Q: What does DFT-r2SCAN give for Mn2Co2Ni3 [Cmmm] (remark: not the ground state)?
A: The formation energy is -0.03 eV/atom.

Q: What does DFT-HSE06 give for YGa3 [Pm-3m]?
A: The formation energy is -0.56 eV/atom.